DFT results

Compound	Symmetry	System	Method	Remark	Result	experimental value
KAgO2	Pmmm	-	SevenNet-l3i5 (machine-learned potential)	-	V/N 17.1 A^3/atom	-
AgPSe	Pnma	(001) plane strained biaxially by -1.6%	PBEsol	-	calculated energy gap 0.00 eV	-
Ir2InB	Cmcm	uniaxial strain ε = -0.5% along [010]	r2SCAN	-	length of lattice vector a 2.930 Å; unit-cell edge length b 13.04 Å; c 5.777 Å; mass density 15.35 g/cm^3; mean nearest-neighbor separation 2.361 Å; shortest In–X distance (X in the first shell) 2.864 Å	-
Pb3MgS4	P4/mmm	-	r2SCAN	-	CBM effective mass 0.17 m0	-
PbLaPSe	R3m	-	PBEsol	-	c13 39.91 GPa; c33 81.41 GPa; c44 39.41 GPa; Poisson's ratio (Hill) 0.267; polycrystalline longitudinal sound velocity 3.749 km/s; shear sound speed (polycrystalline) 2.114 km/s	-
HgMgTe2	P3m1	-	PBEsol	-	median optical transition energy E_med 3.117 eV	-
Ti4Mo	I4/m	+0.5% uniaxial strain along [100]	PET-OMat-S (machine-learned potential)	-	V/N 16.9 A^3/atom	-
CeZnIn	P63/mmc	-	PBEsol+SOC	-	total magnetic moment per atom 0.24 μ_B/atom	-
La2Ni2SnSiAs2	P4mm	(001) plane strained biaxially by +0.5%	HSE06	-	DOS within ~0.2 eV of EF 0.453 states/eV per atom; strain-induced change in total energy 0.426 meV atom⁻¹; average in-plane stress (tensile positive) 0.786 GPa	-
UBiTe	P4/nmm	(001) plane strained biaxially by +1%	PBEsol	-	V/N 28.5 A^3/atom	-
CdV2S6	C2/m	lattice parameters set to MnV2S6 values	rev-vdW-DF2	doubtful	DOS within ~0.2 eV of EF 0.436 states/eV per atom	-
Zr3TiHf2Ge4	Amm2	-	PBEsol	-	ΔEf -0.83 eV per atom	-
Cu2HgPbSe2Te2	C2	uniaxial strain ε = -3% along [001]	r2SCAN	-	DOS within ~0.2 eV of EF 0.250 states/eV per atom; strain-induced change in total energy 2.331 meV atom⁻¹; uniaxial stress σ (positive in tension) -0.837 GPa	-
SnSi4	I41/amd	lattice parameters set to GeSi4 values	r2SCAN	-	mean nearest-neighbor separation 2.340 Å; mean bond length between the Sn site and its 4 nearest neighbours 2.477 Å	-
WS2	R-3m	-	rVV10	-	DOS within ~0.2 eV of EF 0.427 states/eV per atom; average electron speed at the Fermi level 4.333 10⁵ m/s; Hill-averaged shear modulus GH 35.95 GPa; E_Hill 87.28 GPa; c11 165.5 GPa; c12 5.26 GPa	WS2 (P63/mmc): Young's modulus 302.4 GPa (monolayer)
C7H5Br2NO2	P-1	under uniaxial strain of +3% in the [001] direction, other dimensions fixed	rVV10	doubtful	CBM effective mass 6.05 m0	-
RbIF	I4/mmm	lattice parameters set to CsIF values	PBEsol	-	Hill-averaged shear modulus GH 3.64 GPa; E_Hill 9.76 GPa; Poisson's ratio (Hill) 0.341; polycrystalline longitudinal sound velocity 1.976 km/s; shear sound speed (polycrystalline) 0.972 km/s; Debye temperature derived from elastic moduli 101.0 K	-
CdClI	P21/m	under uniaxial strain of +3.6% in the [001] direction, other dimensions fixed	HSE06+D3	-	mean nearest-neighbor separation 2.792 Å; shortest Cd–X distance (X in the first shell) 2.697 Å; maximum distance from Cd to its first-shell neighbors 2.987 Å	-
RhCu7	Fm-3m	-	PBEsol	-	calculated energy gap 0.00 eV	-
RuBi4Cl2	I4/m	-	HSE06+D3	-	calculated energy gap 1.27 eV	-
V2SiAs2S2	P-6m2	-	LDA	-	DOS within ~0.2 eV of EF 0.585 states/eV per atom	-
Cs2NaLi2Br5	P1	under uniaxial strain of +3% in the [100] direction, other dimensions fixed	r2SCAN	-	CBM effective mass 0.40 m0	-
SiP	P63mc	-	r2SCAN+D3(BJ)	-	mass density 2.775 g/cm^3; mean nearest-neighbor separation 2.321 Å; length of lattice vector a 4.038 Å; c 5.004 Å; shortest distance between silicon and a neighbouring atom 2.321 Å	SiP (Cmc21): density 2.4 g/cm³ (powder)
Ag3BiGa2Se6	I-4	lattice parameters set to Ag3InGa2Se6 values	HSE06	-	calculated energy gap 1.67 eV	-